crystal, space group, case, theory, remark, WF [eV], experimental value
Rh3Ga intermetallic, #221, "(111)-oriented surface, 13.1 Å film", HSE06, -, 4.93, -
Nb2RhAl3, P63/mmc, "(10-10) surface, 4.5 Å film", r²SCAN, -, 3.87, -
Y3RhIn2Al3 intermetallic, #189, "(10-10)-oriented surface, 18.5 Å film", r²SCAN, -, 3.54, -
CrIr2 intermetallic, #63, "(001)-oriented surface, 10.6 Å film", r²SCAN, -, 5.22, -
NbRh intermetallic, #11, "(001)-oriented surface, 9.7 Å film", HSE06, -, 4.15, -
Ga (110) surface, #63, 10.5 Å film, SCAN, -, 4.27, Ga (Cmce): work function = 4.12 eV (photoelectric)
NiCu3, R-3m, "(11-20) surface, 6.2 Å film", r²SCAN, -, 4.43, -
NiCu intermetallic, #62, "(100)-oriented surface, 7.0 Å film", r²SCAN, doubtful, 4.66, -
scandium hafnium nitride (ScHf4N4), #87, "(001)-oriented surface, 4.5 Å film", HSE06, -, 2.40, -
MgYPd2 intermetallic, #123, "(110)-oriented surface, 7.1 Å film", TASK, -, 3.21, -
Ta3WMo intermetallic, #12, "(110)-oriented surface, 8.6 Å film", r²SCAN, -, 4.28, -
Mg4In4Sn, I4/mmm, "(001) surface, 6.6 Å film", HSE06, doubtful, 3.99, -
potassium rhodium phosphide (KRh2P2), #139, "(100)-oriented surface, 5.8 Å film", HSE06, -, 4.12, -
Ta4Ru intermetallic, #87, "(110)-oriented surface, 5.1 Å film", r²SCAN, -, 4.13, -
GaAlAsSb (010) surface, #8, 10.6 Å film, HSE03, -, 4.46, -
Ta3Mo5 intermetallic, #139, "(100)-oriented surface, 6.7 Å film", PBEsol, -, 4.76, -